hexagonal gallium mononitride, Ca substitutional on Ga (Ca_Ga), charge 0, spin 1/2, about Cs symmetry, nucleus: Ga with 4 N at 1.92 to 1.98 Å, 1.98 Å from the atom with the most spin / HSE06 (remark: the isotropic part lacks core polarization) / smallest-magnitude principal value of the ⁶⁹Ga hyperfine tensor -79.5 MHz / ⁶⁹Ga A-tensor eigenvalue of intermediate magnitude -83.3 MHz / ⁶⁹Ga principal hyperfine coupling constant (largest in magnitude) -87.5 MHz
β-gallium sesquioxide [C2/m], Sr substitutional on Ga (Sr_Ga), charge +1, spin 1, on the Ga site with 6 O at a mean 2.00 Å, about Cs symmetry, nucleus: Ga with 4 O at 1.81 to 1.89 Å, 1.89 Å from the atom with the most spin, mean of 2 alike / HSE06 (remark: a lower, rearranged state exists; the isotropic part lacks core polarization) / smallest-magnitude principal value of the ⁶⁹Ga hyperfine tensor -29.3 MHz / ⁶⁹Ga A-tensor eigenvalue of intermediate magnitude -30.7 MHz / ⁶⁹Ga principal hyperfine coupling constant (largest in magnitude) -31.7 MHz
ordered Hf₀.₅Zr₀.₅O₂ [Pc], Ga substitutional on Hf complexed with a W substitutional on Hf (Ga_Hf–W_Hf), polar orthorhombic phase, Hf and Zr in alternate (001) planes, charge 0, spin 1/2, about C1 symmetry, nucleus: Ga with 6 O at 1.93 to 2.25 Å, part of the defect, 3.71 Å from the atom with the most spin / HSE06 (remark: the isotropic part lacks core polarization) / smallest-magnitude principal value of the ⁶⁹Ga hyperfine tensor -0.12 MHz / ⁶⁹Ga A-tensor eigenvalue of intermediate magnitude -1.04 MHz / ⁶⁹Ga principal hyperfine coupling constant (largest in magnitude) -1.12 MHz
zinc-blende gallium monoarsenide [F4̄3m], N substitutional on As complexed with a S substitutional on As (N_As–S_As), charge 0, spin 1/2, about Cs symmetry, nucleus: Ga with 1 S at 2.42 Å and 3 As at 2.44 to 2.45 Å, 4.46 Å from the atom with the most spin / HSE06 (remark: this charge is never the stable one; probably depends on the cell's size; rough, as it's sensitive to the k-mesh; the isotropic part lacks core polarization) / smallest-magnitude principal value of the ⁶⁹Ga hyperfine tensor 164 MHz / ⁶⁹Ga A-tensor eigenvalue of intermediate magnitude 166 MHz / ⁶⁹Ga principal hyperfine coupling constant (largest in magnitude) 182 MHz